Cd3F8Mg (Pm-3m)
functional: CHGNet 0.3.0 (machine-learned potential)
remark: doubtful: the cell and its end members may not have kept one structure
excess enthalpy over a mechanical mixture of Fm-3m CdF2 and Fm-3m MgF2: 29.11 meV/atom